Computed values

Formula, Symmetry, Case, Method, Result
Zr4N, "Cmce, #64", -, DFT (PBEsol), calculated band gap 0.0 eV
wolframite-type scandium niobate, "P2/c, #13", "Pb-for-Nb substitution (PbNb), 1 out of 4", DFT (PBEsol), net spin moment of the cell 1 μB; largest spin moment on one atom 0.120 μB